First-principles data

| Formula | System | Functional | Remark | Intrinsic domain-wall motion barrier (no defect) for the same wall area [eV] |
|---|---|---|---|---|
| V_O at the 180° domain wall parallel to (100) in the polar orthorhombic Pca2₁ phase of HfO2 | with the tetragonal pattern reversed and the polar layers in register, charge 0, defect at (0.25, 0.75, 0.25) of the non-polar parent's cell, 3-fold O site, one defect per 51 Å² of wall, wall moving with oxygen crossing the cation plane | LDA on r²SCAN+rVV10 geometries | not checked against measurements | 0.124 |
| paired Al_Hf and V_O at the 180° DW on (110) in o-Hf0.5Zr0.5O2 (Pca2_1) | with the tetragonal pattern reversed and the polar layers in register, cations ordered in planes that alternate along c, charge +1, defect at (0, 0, 0) and (0.25, -0.25, -0.25) of the non-polar parent's cell, 3-fold O site, one defect per 74 Å² of wall, wall moving with oxygen crossing the cation plane | HSE06 on r²SCAN+rVV10 geometries | not checked against measurements; depends on the cell's width | 0.283 |
| nitrogen on the oxygen sublattice at the 180-degree (11-20) domain wall in R3c-phase LiNbO3 | Y wall, defect charge -1 e, site (0.875, 0.25, 0.625) of the paraelectric rhombohedral parent cell, A_wall = 82 Å² per defect | r²SCAN+rVV10 | not checked against measurements | 0.212 |
| wz-AlN with V_N at the 180° DW on (10-10) | zigzag inversion domain boundary (IDB*), charge state q = +3, one defect per 185 Å² of wall, planar wall motion | LDA on r²SCAN+rVV10 geometries | not checked against measurements | 5.791 |
| Ba-for-Al substitution at the (10-10) 180° domain wall of wurtzite-structure AlN | zigzag inversion domain boundary (IDB*), charge state q = -1, one defect per 93 Å² of wall, planar wall motion | r²SCAN+rVV10 | not checked against measurements | 3.109 |
| vacancy of O at the head-to-tail 90° domain wall on (101) in tetragonal PbTiO3 | defect coordinates (0, 0.5, 0.5) referred to the nonpolar parent cell, charge q = +2, wall coverage of one defect per 89 Å² | r²SCAN on r²SCAN+rVV10 geometries | not checked against measurements; a lower bound | 0.047 |
| H⁺ bound to O at the 180° (100) domain wall in orthorhombic Pca2_1 HfO2 | with the tetragonal pattern reversed and the polar layers in register, charge +1, defect at (0.25, 0.75, 0.25) of the non-polar parent's cell, 3-fold O site, one defect per 51 Å² of wall, wall moving with oxygen crossing the cation plane | LDA on r²SCAN+rVV10 geometries | not checked against measurements | 0.124 |
| H⁺ bound to O at the 180° (010) domain wall in orthorhombic Pca2_1 Hf0.5Zr0.5O2 | same sign of tetragonal distortion in both domains, no polar-layer offset, cations layered along [001], defect of charge +1 at fractional coordinates (0.25, 0.25, 0.25) of the paraelectric parent, 4-coordinated oxygen site, wall area 53 Å² per defect, oxygen stays within its cation tetrahedron as the wall moves | PBEsol on r²SCAN+rVV10 geometries | not checked against measurements | 0.127 |
| Sr in place of Hf at the 180° domain wall on (010) in polar orthorhombic (Pca21) HfO2 | with the tetragonal pattern kept and the polar layers in register, charge -2, defect at (0, 0, 0) of the non-polar parent's cell, one defect per 53 Å² of wall, wall moving with oxygen staying in its cation tetrahedron | r²SCAN on r²SCAN+rVV10 geometries | not checked against measurements | 0.282 |
| La in place of Hf at the 180° domain wall on (100) in polar orthorhombic (Pca21) HfO2 | with the tetragonal pattern kept and the polar layers in register, charge -1, defect at (0.5, 0, 0.5) of the non-polar parent's cell, one defect per 51 Å² of wall, wall moving with oxygen staying in its cation tetrahedron | HSE06 on r²SCAN+rVV10 geometries | not checked against measurements; depends on the cell's width | 0.337 |
| tungsten on the niobium sublattice at the 180-degree (11-20) domain wall in R3c-phase LiNbO3 | Y wall, defect charge +1 e, site (0, 0, 0) of the paraelectric rhombohedral parent cell, A_wall = 82 Å² per defect | LDA on r²SCAN+rVV10 geometries | not checked against measurements | 0.141 |
| Y_Hf at the 180° domain wall on (110) in polar orthorhombic Hf0.5Zr0.5O2 (space group Pca2_1) | with the tetragonal pattern reversed and the polar layers in register, cations ordered in planes that alternate along c, charge -1, defect at (0.5, 0.5, 0) of the non-polar parent's cell, one defect per 74 Å² of wall, wall moving with oxygen crossing the cation plane | PBEsol on r²SCAN+rVV10 geometries | not checked against measurements; depends on the cell's width | 0.256 |
| Ta-for-Ga substitution at the (21-30) 180° domain wall of wurtzite-structure GaN | kinked IDB*, kink spacing 2½ cells, migrating by kink motion, charge state +2, one defect per 87 Å² of wall | r²SCAN+rVV10 | not checked against measurements | 1.138 |
| calcium on the lithium sublattice at the 180-degree (11-20) domain wall in R3c-phase LiNbO3 | Y wall, defect charge +1 e, site (0.25, 0.25, 0.25) of the paraelectric rhombohedral parent cell, A_wall = 82 Å² per defect | PBEsol on r²SCAN+rVV10 geometries | not checked against measurements | 0.172 |
| V_O at the 180° domain wall parallel to (100) in the polar orthorhombic Pca2₁ phase of ZrO2 | tetragonal mode in phase across the wall, in-register polar layers, +2 charge state, defect position (0.25, 0.75, 0.25) in nonpolar parent cell units, O site of coordination number 3, one defect every 51 Å² of wall, non-crossing wall motion (O within its cation tetrahedron) | r²SCAN+rVV10 | not checked against measurements; depends on the cell's width | 0.171 |
| Al in place of Hf at the head-to-tail 90° domain wall on (011) in polar orthorhombic (Pca21) HfO2 | a twin that exchanges b and c, by the operation (a,c,b), charge -1, defect at (0.5, 0.5, 0) of the non-polar parent's cell, one defect per 74 Å² of wall, wall moving with oxygen staying in its cation tetrahedron | PBEsol on r²SCAN+rVV10 geometries | not checked against measurements | 0.079 |